DFT results

Migration of the Co interstitial in sinoite (Si2N2O) (path: the lowest for long-range travel along one line, charge +1) was studied in r²SCAN (remark: a rival form or path lies close; the supercell may bias an open shell's anisotropy; not checked against measurements), where its slope of the migration barrier with tensile biaxial strain in the (001) plane equals -105 meV/% and its slope of the migration barrier with tensile strain under uniaxial stress along [100] equals -11 meV/%. Ag migration by the interstitial mechanism in rutile SnO2 (space group P42/mnm) (path: the lowest for long-range travel along one line, charge +2) was studied in r²SCAN (remark: the supercell may bias an open shell's anisotropy; not checked against measurements), where its slope of the migration barrier with tensile biaxial strain in the (001) plane equals -3 meV/% and its slope of the migration barrier with tensile strain under uniaxial stress along [100] equals -1 meV/%.